Simulation summary

GGA-PBE gives Ni7Lu3B2 (space group P6_3/mmc) a lattice constant a of 4.997 Å and a lattice constant c of 14.20 Å. As measured, it has a = 5.015, c = 14.18 Å (298 K).